Calculated properties

Compound; System; Theory; Result
non-polar Pbcn phase of HfO2 with 6.25% of the cations replaced by Y and 6.25% by Ta; zero stress, one Hf28Y2Ta2O64 special quasirandom structure (SQS); r2SCAN+rVV10; "mean net Bader charge of Y 2.26 e; mean net Bader charge of Hf 2.74 e; mean net Bader charge of Ta 3.05 e; mean net Bader charge of O -1.36 e"
polar orthorhombic (Pca21) Hf0.5Zr0.5O2 with Y on 6.25% of the cation sites, Ge on 3.12% of the cation sites and compensating vacancies on 1.56% of the O sites; stress-free, one quasi-random Zr15Hf14Y2GeO63 cell; r2SCAN+rVV10; "mean net Bader charge of Y 2.25 e; mean net Bader charge of Hf 2.73 e; mean net Bader charge of Zr 2.69 e; mean net Bader charge of Ge 2.48 e; mean net Bader charge of O -1.36 e"
monoclinic (P21/c) HfO2 with Y on 9.38% of the cation sites and P on 9.38% of the cation sites; stress-free, one quasi-random Hf26Y3P3O64 cell; r2SCAN+rVV10; "mean net Bader charge of Y 2.24 e; mean net Bader charge of Hf 2.72 e; mean net Bader charge of P 3.87 e; mean net Bader charge of O -1.39 e"
antipolar orthorhombic (Pbca) ZrO2 with Y on 6.25% of the cation sites, Ge on 3.12% of the cation sites and compensating vacancies on 1.56% of the O sites; stress-free, one quasi-random Zr29Y2GeO63 cell; r2SCAN+rVV10; "mean net Bader charge of Y 2.25 e; mean net Bader charge of Zr 2.68 e; mean net Bader charge of Ge 2.52 e; mean net Bader charge of O -1.35 e"
tetragonal ZrO2 in P42/nmc with Y at 12.5% and Si at 6.25% of the cation sites and O vacancies at 3.12% of the O sites for charge neutrality; zero stress, one Zr26Y4Si2O62 special quasirandom structure (SQS); r2SCAN+rVV10; "mean net Bader charge of Y 2.26 e; mean net Bader charge of Zr 2.69 e; mean net Bader charge of Si 3.31 e; mean net Bader charge of O -1.38 e"
ZrO2 in the tetragonal P42/nmc structure with Y replacing 6.25% of the cations and F replacing 3.12% of the anions; zero stress, one Zr30Y2O62F2 special quasirandom structure (SQS); r2SCAN+rVV10; "mean net Bader charge of Y 2.27 e; mean net Bader charge of Zr 2.70 e; mean net Bader charge of O -1.35 e; mean net Bader charge of F -0.82 e"
(Y, Ta)-codoped t-Hf0.5Zr0.5O2 (P42/nmc) with dopants on 6.25% and 6.25% of cation sites, respectively; zero stress, one Hf14Zr14Y2Ta2O64 special quasirandom structure (SQS); r2SCAN+rVV10; "mean net Bader charge of Y 2.26 e; mean net Bader charge of Hf 2.74 e; mean net Bader charge of Zr 2.70 e; mean net Bader charge of Ta 3.01 e; mean net Bader charge of O -1.35 e"
polar orthorhombic (Pca21) HfO2 with Y on 6.25% of the cation sites, compensating vacancies on 1.56% of the O sites and uncompensated vacancies on 1.56% of the O sites; stress-free, one quasi-random Hf30Y2O62 cell; r2SCAN+rVV10; "mean net Bader charge of Y 2.23 e; mean net Bader charge of Hf 2.68 e; mean net Bader charge of O -1.37 e"
polar orthorhombic ZrO2 whose cation sites are 6.25% Y and 3.12% Si, with 1.56% of the O sites vacant to compensate; zero stress, one Zr29Y2SiO63 special quasirandom structure (SQS); r2SCAN+rVV10; "mean net Bader charge of Y 2.25 e; mean net Bader charge of Zr 2.69 e; mean net Bader charge of Si 3.30 e; mean net Bader charge of O -1.36 e"
vacancy-compensated Y-doped Pca2₁ ZrO2, Y on 6.25% of cation sites and vacancies on 1.56% of O sites; epitaxially strained to the (111) plane of the polar phase at -2% biaxial strain, in its own lowest-energy orientation, single Zr30Y2O63 SQS; r2SCAN+rVV10; "mean net Bader charge of Y 2.23 e; mean net Bader charge of Zr 2.68 e; mean net Bader charge of O -1.35 e"
(Y, Ta)-codoped t-ZrO2 (P42/nmc) with dopants on 12.5% and 12.5% of cation sites, respectively; zero stress, one Zr24Y4Ta4O64 special quasirandom structure (SQS); r2SCAN+rVV10; "mean net Bader charge of Y 2.27 e; mean net Bader charge of Zr 2.70 e; mean net Bader charge of Ta 3.00 e; mean net Bader charge of O -1.34 e"
polar orthorhombic Hf0.5Zr0.5O2 whose cation sites are 3.12% Y and 3.12% Ga, with 1.56% of the O sites vacant to compensate; zero stress, one Hf15Zr15YGaO63 special quasirandom structure (SQS); r2SCAN+rVV10; "mean net Bader charge of Y 2.25 e; mean net Bader charge of Hf 2.73 e; mean net Bader charge of Zr 2.68 e; mean net Bader charge of Ga 1.99 e; mean net Bader charge of O -1.36 e"
(Y, Ta)-codoped t-ZrO2 (P42/nmc) with dopants on 6.25% and 6.25% of cation sites, respectively; zero stress, one Zr28Y2Ta2O64 special quasirandom structure (SQS); r2SCAN+rVV10; "mean net Bader charge of Y 2.26 e; mean net Bader charge of Zr 2.70 e; mean net Bader charge of Ta 3.00 e; mean net Bader charge of O -1.34 e"
yttrium-doped tetragonal Hf0.5Zr0.5O2 (space group P42/nmc) with Y on 12.5% of its cation sites and compensating vacancies on 3.12% of its O sites; epitaxially strained to the (111) plane of the polar phase at -2% biaxial strain, in its own lowest-energy orientation, single Hf14Zr14Y4O62 SQS; r2SCAN+rVV10; "mean net Bader charge of Y 2.26 e; mean net Bader charge of Hf 2.73 e; mean net Bader charge of Zr 2.69 e; mean net Bader charge of O -1.37 e"
12.5 cat.% Y-doped ZrO2 in the m-phase (P21/c) with 3.12% of its O sites vacant for charge balance and the dopants progressively filling adjoining cation layers perpendicular to the b direction of the ferroelectric cell; Zr28Y4O62 periodic cell, no epitaxial constraint, relaxed lattice; r2SCAN+rVV10; "mean net Bader charge of Y 2.22 e; mean net Bader charge of Zr 2.68 e; mean net Bader charge of O -1.35 e"
polar Pca21 HfO2 containing 6.25 Y atoms per 100 cation sites and 1.56 compensating vacancies per 100 O sites (dopants successively filling adjacent cation sheets normal to [001]); Hf30Y2O63 periodic cell, no epitaxial constraint, relaxed lattice; r2SCAN+rVV10; "mean net Bader charge of Y 2.22 e; mean net Bader charge of Hf 2.73 e; mean net Bader charge of O -1.37 e"
polar orthorhombic (Pca21) ZrO2 with Y on 6.25% of the cation sites and Nb on 6.25% of the cation sites; clamped to the polar phase's (001) plane at 0% biaxial strain, in its own lowest orientation, one quasi-random Zr28Y2Nb2O64 cell; r2SCAN+rVV10; "mean net Bader charge of Y 2.25 e; mean net Bader charge of Zr 2.69 e; mean net Bader charge of Nb 2.88 e; mean net Bader charge of O -1.34 e"